DFT results

We ran HSE12 on ordered Si0.25Ge0.75C (Amm2) (remark: doubtful) and found that its electron band mass is 0.34 m_e.
When Ta substituting for Hf in tetragonal SrHfO3 (I4/mcm) (12.5% Ta) is calculated with r2SCAN+rVV10 (remark: doubtful: the moment doesn't fit the electron count, so bands are partly filled on this k-mesh), the computed widest gap in the density of states around EF is 4.259 eV and the computed HOMO-LUMO energy gap ΔEHL is 0.000 eV. Measurements on undoped SrHfO3 (cubic perovskite, Pm-3m) find a band gap of 6.1 eV.
When Mg1 Na1 Sb1 (001) (P4/nmm) (film 7.6 angstroms in thickness) is calculated with DFT (r2SCAN), the IP is 3.3 eV.
We ran DFT-PBEsol on Al2 C2 Cr3 W1 (11-20) (P3m1) (film 4.3 angstroms in thickness) and found that its average nearest-neighbor distance is 2.074 Å, its slab thickness d between the centres of the outermost atoms is 3.111 Å and its minimum atomic pair distance r_min is 1.846 Å.
When a Se substitutional on P in B1 Ca3 O3 P1 (P63/mmc) (1-in-6 replacement) is calculated with r2SCAN+rVV10 (remark: doubtful: the moment doesn't fit the electron count, so bands are partly filled on this k-mesh), the net spin magnetic moment per cell is 0.889 μB and the highest spin magnetic moment among all atomic sites is 0.026 μB.
We ran BEEF-vdW on neutral B in an interstitial position in N2 O1 Zr6 (Pnnm) (36 atoms/cell) and found that its DOS within ~0.4 eV of EF is 0.636 states/eV per atom.
We ran hybrid DFT (HSE06) on Ruddlesden-Popper Sr3Fe2O6 (I4/mmm) (remark: not the ground state) and found that its net spin moment is 0.9 μ_B/atom.
When Mn2 O6 Pb1 (11-20) (P-31m) (film 9.8 angstroms in thickness) is calculated with HSE12s (remark: not the ground state), the computed energy gap is 0.0 eV.
We ran rev-vdW-DF2 on a sheet of WMoSSe3 (Pm) (2 layers) and found that its hole eff. mass (directional harmonic avg.) is 1.381 m_e.
We ran HISS on a Mn substitutional on Ge in hexagonal Fe3Ge (1-in-6 replacement) and found that its DOS within ~0.4 eV of EF is 0.289 states/eV per atom, its spin polarization around the Fermi energy is -18.91 %, its net spin magnetic moment per cell is 52.96 μB and its highest spin magnetic moment among all atomic sites is 3.899 μB.
When Cd substituting for Pd (site 2 of 3) in SrPd12 (Immm) (1 in 24) is calculated with DFT (r2SCAN), the a is 5.234 Å, the length of lattice vector b is 9.141 Å, the c-axis lattice parameter is 9.131 Å, the mean dopant–neighbour distance over the 14 closest atoms is 2.980 Å and the per-atom volume change ΔV/V0 is 0.903 %.
When Ca2 Ga1 La1 N1 (Cmmm) is calculated with SG4, the DOS within ~0.4 eV of EF is 0.801 states/eV per atom.